Simulation summary

Task: estimate the HSE result for a neutral Sc vacancy (V<sub>Sc</sub>) (next to 2 C and 1 O) in rhombohedral Sc<sub>8</sub>C<sub>3</sub>Se<sub>4</sub>O (R-3m) (32-atom supercell, elemental reference states) (remark: doubtful: it includes the strain energy of another functional's geometry).
Answer: formation energy 3.21 eV

Q: What does r2SCAN+rVV10 give for Sn substituting for Ta in TaP (I41md) (1 in 18)?
A: The energy of substitution is 4.81 eV.

Q: What does MS1 give for a substitutional Zn impurity at the Al site (Zn<sub>Al</sub>) in cubic Ta<sub>3</sub>Al<sub>2</sub>C (P4<sub>1</sub>32) (site fraction 1/8)?
A: The calculated gap between the highest occupied and lowest unoccupied levels is 0.000 eV.

Q: What does HSE give for Ga substituting for Si in Ti2CSi (P63/mmc) (25% Ga)?
A: The electronic DOS in a window of about ±0.4 eV centered on the Fermi energy is 0.289 states/eV per atom.

Task: estimate the r2SCAN+D3(BJ)-ATM+SOC result for a 2D slab of trigonal LaGeI (P-3m1) (1L nanosheet) (remark: doubtful).
Answer: vacuum work function 4.14 eV

Task: estimate the MACE-MPA-0 (machine-learned potential) result for a (110) slab of tetragonal V<sub>3</sub>Ru<sub>2</sub> (P4/mmm) (thickness t = 8.4 Å).
Answer: surface formation energy 2.27 J/m2

Q: What does DFT-LDA give for orthorhombic CaNi<sub>2</sub>AlGa (F222)?
A: The calculated VBM–CBM gap is 0.00 eV.

Q: What does HSE give for a neutral N vacancy (V<sub>N</sub>) in tetragonal Ti<sub>4</sub>TaN<sub>4</sub> (I4/m) (36-atom supercell, elemental reference states) (remark: doubtful: it includes the strain energy of another functional's geometry)?
A: The formation energy is 3.46 eV.

Q: What does r²SCAN give for tetragonal Rb<sub>2</sub>TeAt<sub>6</sub> (I4/m)?
A: The electron band mass is 0.41 mₑ.

Task: estimate the MACE-MPA-0 (machine-learned potential) result for triclinic LiCdInTe<sub>2</sub>Se (P1).
Answer: compression modulus 28 GPa

Task: estimate the HSE06+D3 result for a 2D slab of monoclinic WMoS<sub>3</sub>Te (Pm) (1L nanosheet).
Answer: calculated VBM–CBM gap 1.98 eV

Task: estimate the HSE result for the (10-11) surface of ScHf2Zr4 (R-3m) (8.2 Å film) (remark: doubtful: it includes the strain energy of another functional's geometry).
Answer: surface formation energy 1.84 J/m2

Q: What does DFT-LDA give for a substitutional Bi impurity at the Ge site (Bi<sub>Ge</sub>) in trigonal Sc<sub>3</sub>GeS<sub>2</sub> (P-3m1) (site fraction 1/4) (remark: doubtful: it includes the strain energy of another functional's geometry)?
A: The energy of substitution is 0.56 eV.

Task: estimate the HISS result for hexagonal Ba<sub>4</sub>SrGaAl<sub>5</sub> (P-6m2).
Answer: electronic DOS in a window of about ±0.4 eV centered on the Fermi energy 0.543 states/eV per atom

Q: What does HISS give for a (110) slab of monoclinic Na<sub>5</sub>Cl<sub>4</sub>Br (C2/m) (thickness t = 3.8 Å)?
A: The CBM depth below vacuum is 1.99 eV.

Q: What does DFT-LDA give for a (11-20) slab of rhombohedral NbV<sub>2</sub>C<sub>2</sub> (R-3m) (thickness t = 7.5 Å)?
A: The total magnetic moment per atom is 0.08 μB/atom.